Calculated properties

TlZnGaSe4 [I-4, #82] by optB86b-vdW → ρ 5.90 g/cm3, energy relative to competing phases 62 meV per atom
CrB-type YSi [Cmcm] by r2SCAN → ρ 4.47 g/cm3, energy relative to competing phases -77 meV per atom, cohesive energy of the solid 5.29 eV/atom, density of states at the Fermi level 0.48 per eV per atom; vs expt.: density 4.53 g/cm³ (X-ray)
RbPdH4 [P4/mmm, #123] by r2SCAN+rVV10 → ρ 4.68 g/cm3, cohesive energy of the solid 2.62 eV/atom, density of states at the Fermi level 0.066 per eV per atom
cubic zirconium oxysulfide by r2SCAN+rVV10 → ρ 4.98 g/cm3, energy relative to competing phases -46 meV per atom, cohesive energy of the solid 6.81 eV/atom; vs expt.: density 4.87 g/cm³ (cubic)
Cs2Ni3S4 [P63/mmc] by r2SCAN → ρ 4.19 g/cm3, energy relative to competing phases -107 meV per atom, cohesive energy of the solid 3.92 eV/atom
NaTlCl2 [Fd-3m, #227] by r2SCAN+rVV10 → ρ 4.64 g/cm3, energy relative to competing phases 40 meV per atom, cohesive energy of the solid 3.17 eV/atom
Nd2Zn3P4 [P63/mmc, #194] by r2SCAN → ρ 5.28 g/cm3, energy relative to competing phases 2 meV per atom, density of states at the Fermi level 0.06 per eV per atom
KAuSnS4 [P-1, #2] by r2SCAN+rVV10 → ρ 3.75 g/cm3, energy relative to competing phases 94 meV per atom, cohesive energy of the solid 3.46 eV/atom
CaBiO2Br [Cmcm, #63] by r2SCAN → ρ 6.04 g/cm3, energy relative to competing phases -79 meV per atom, cohesive energy of the solid 4.39 eV/atom
Mg2Ti3C2O3 [R-3m, #166] by PBEsol → ρ 4.52 g/cm3, density of states at the Fermi level 0.20 per eV per atom
Ca2Ge3 [P4/mbm, #127] by r2SCAN → ρ 4.32 g/cm3, energy relative to competing phases 103 meV per atom, cohesive energy of the solid 3.70 eV/atom, density of states at the Fermi level 0.38 per eV per atom
TaSb [Pnma, #62] by r2SCAN → ρ 11.84 g/cm3, cohesive energy of the solid 5.36 eV/atom, density of states at the Fermi level 0.335 per eV per atom
Li10AuN3 [P-6m2] by r2SCAN+rVV10 → ρ 2.92 g/cm3, energy relative to competing phases 17 meV per atom, cohesive energy of the solid 2.91 eV/atom
ScZrCoPt [F-43m, #216] by r2SCAN → ρ 9.33 g/cm3, energy relative to competing phases 70 meV per atom, cohesive energy of the solid 5.78 eV/atom, density of states at the Fermi level 0.57 per eV per atom
CrSiB [Cmcm, #63] by r2SCAN → ρ 5.33 g/cm3, energy relative to competing phases 122 meV per atom, cohesive energy of the solid 4.97 eV/atom, density of states at the Fermi level 0.46 per eV per atom
B2SO6 [C2, #5] by r2SCAN+rVV10 → ρ 2.59 g/cm3, energy relative to competing phases 19 meV per atom, cohesive energy of the solid 5.63 eV/atom
YIrC2 [Amm2, #38] by r2SCAN → ρ 9.34 g/cm3, energy relative to competing phases 96 meV per atom, cohesive energy of the solid 7.00 eV/atom, density of states at the Fermi level 0.23 per eV per atom
Cs2TeSe3 [Cm] by r2SCAN+rVV10 → ρ 4.50 g/cm3, energy relative to competing phases 40 meV per atom, cohesive energy of the solid 2.88 eV/atom
CaMgNb2O6 [R3, #146] by r2SCAN → ρ 4.84 g/cm3, cohesive energy of the solid 6.25 eV/atom, density of states at the Fermi level 0.287 per eV per atom
Rb2Li2HfSe4 [P42/mcm] by r2SCAN → ρ 4.18 g/cm3, energy relative to competing phases 18 meV per atom, cohesive energy of the solid 3.86 eV/atom
tantalum oxide dichloride (TaOCl2) [C2/m, #12] by r2SCAN+rVV10 → ρ 5.59 g/cm3, energy relative to competing phases -10 meV per atom, cohesive energy of the solid 5.61 eV/atom
TiVC [R3m, #160] by r2SCAN → ρ 5.10 g/cm3, energy relative to competing phases 106 meV per atom, cohesive energy of the solid 6.25 eV/atom, density of states at the Fermi level 0.61 per eV per atom
Hg3Cd3Sb4Se12 [R3, #146] by r2SCAN → ρ 5.43 g/cm3, energy relative to competing phases 9 meV per atom, cohesive energy of the solid 2.45 eV/atom
MgHfN2 [R-3m, #166] by r2SCAN → ρ 8.54 g/cm3, cohesive energy of the solid 6.08 eV/atom